Calculated properties

PET-OMAD-S (machine-learned potential) gives NbMo2B6 in R-3m a G_Hill of 168.8 GPa, a Hill-averaged Young's modulus of 419.6 GPa, a highest Γ-point phonon frequency of the simulation cell of 861.5 cm-1, a mixing energy relative to NbB2 and MoB2 in the P6/mmm structure of 2.960 meV atom⁻¹, a νH of 0.243 and a vL (polycrystal) of 8.222 km s⁻¹.
PBE0 gives fluorite CeO2 (under an applied pressure of 5 GPa) a computed bandgap energy of 4.45 eV. In experiments on CeO2 (Fm-3m) at ambient pressure, the band gap is 3.2 eV (bulk).
BLYP predicts that BaZn2P2 in I4/mmm has a density of states N(E) averaged over approximately EF ± 0.2 eV of 0.027 states/eV per atom.
HSE06 predicts that AlBAs2 in P-4m2 has a computed bandgap energy of 1.41 eV.
r²SCAN predicts that ZrWN in P3m1 has a resistivity ρ at 300 K of 24.4 uOhm cm.
r²SCAN predicts that LaMg2 in Fd-3m (fixed LaAl2 cell) has a density of states N(E) averaged over approximately EF ± 0.2 eV of 0.570 states/eV per atom.
PBEsol gives ordered Sc0.5In0.5N in P4/mmm ((001)-plane biaxial strain: -1%) (remark: doubtful) a static dielectric constant ε0 of 58.8.
PBEsol predicts that PtRh in R-3m has a density of states N(E) averaged over approximately EF ± 0.2 eV of 1.659 states/eV per atom and a mean carrier speed at the Fermi energy of 4.370 10⁵ m/s.